r2SCAN meta-GGA gives cleavage fracture on a (111) plane decorated with S_Si substitutional defects in cubic CoSi₂ [Fm-3m, No. 225] (fluorite prototype, 2.05 S/nm² or 1 per 4 primitive cells in the plane, uncharged cell, cleavage between planes with d = 1.53 Å, Si outermost on both fracture surfaces) a traction at a rigid opening displacement of 0.25 Å of 24.2 GPa, a traction at a rigid opening displacement of 0.4 Å of 26.5 GPa, a traction at a rigid opening displacement of 0.45 Å of 26.5 GPa, a traction at a rigid opening displacement of 0.65 Å of 24.0 GPa, a traction at a rigid opening displacement of 0.9 Å of 18.1 GPa and a traction at a rigid opening displacement of 1.4 Å of 5.96 GPa.